DFT results

Ag3As2O8 (P-1, triclinic), neutral interstitial lithium atom, 26-atom cell, from the pure elements by PET-OMAD-S (machine-learned potential) → E_form -3.63 eV
AlRu3Sc2(010) (Cmmm, orthorhombic), 19.7 Å film by DFT-r2SCAN → mean nearest-neighbour (NN) spacing 2.653 angstrom, distance between the top and bottom atomic planes of the slab 17.62 angstrom, shortest interatomic distance d_min 2.601 angstrom